With DFT (r2SCAN), we obtain for Cd on In's site next to interstitial H in zinc-blende InP (F-43m) (charge 0, C3v symmetry) a H-P bond distance at the defect in the 64-site cell with one k-point of 1.413 Å and a total spin magnetic moment of 0 Bohr magnetons.